First-principles data

| Compound | Symmetry | System | Functional | Remark | Result |
|---|---|---|---|---|---|
| cubic Cu$_{4}$RhNb | F$\bar{4}$3m | at 6 GPa | HSE | - | atomic volume 12.4 Å^3/atom |
| monoclinic GaScO$_{3}$ | C2/m | - | GGA-PBEsol | without LO-TO splitting | maximum zone-center phonon frequency (no LO-TO splitting) 684 cm⁻¹ |
| GaAl3N4 | R3m | at 8 GPa | r²SCAN | - | a 3.076 Å; c-axis lattice parameter 30.14 Å; mass density 4.169 g/cm^3; mean nearest-neighbour (NN) spacing 1.872 Å; minimum first-shell distance around Al 1.858 Å; longest Al bond length in the first coordination shell 1.879 Å |
| AlLiSe2 | P-4m2, tetragonal | - | r²SCAN | - | E$_{f}$ -1.25 eV per atom |
| ZrCu2Sn2 | I4/mmm | - | DFT-LDA | - | E$_{f}$ -0.08 eV per atom |
| rhombohedral Y$_{2}$ZnGeO$_{6}$ | R$\bar{3}$ | - | PET-OMat-S (machine-learned potential) | - | lowest optical phonon frequency at Γ (imaginary shown as negative) 121.8 cm⁻¹ |
| orthorhombic Al$_{4}$NiPdY$_{2}$ | Amm2 | - | r²SCAN | - | mass density 5.070 g/cm^3; mean nearest-neighbour (NN) spacing 2.577 Å; a 6.921 Å; cell parameter along the b axis 4.128 Å; c-axis lattice parameter 10.34 Å; ⟨d⟩ from the Ni site to its 9 NNs 2.667 Å |
| MoSi2-type AlAu$_{2}$ | - | +0.5% biaxial strain in the (001) plane | DFT-LDA | - | lowest optical phonon frequency at Γ (imaginary shown as negative) 103.5 cm⁻¹ |
| LiZrBi | P4/nmm | - | HSE | - | single-crystal elastic constant C33 71.63 GPa; single-crystal elastic constant C44 5.61 GPa; Poisson's ratio (Voigt–Reuss–Hill average) 0.349; longitudinal acoustic velocity (polycrystalline average) 2.819 km/s; S-wave velocity of the polycrystalline material 1.357 km/s; θ$_{D}$^el 155.9 K |
| CuAu-ordered GaAs$_{0.5}$P$_{0.5}$ | P$\bar{4}$m2 | 1 + 1 superlattice | MS2 | - | atomic volume 21.8 Å^3/atom |
| orthorhombic ordered In$_{0.2}$Al$_{0.8}$Sb | Imm2 | -1.5% biaxial strain in the (001) plane | GGA-PBEsol | without LO-TO splitting | maximum zone-center phonon frequency (no LO-TO splitting) 324 cm⁻¹ |
| rhombohedral HfBi$_{2}$CaO$_{6}$ | R3 | - | GGA-PBEsol | doubtful | directional harmonic mean hole mass ⟨1/m$_{h}$*⟩⁻¹ 2.405 m₀ |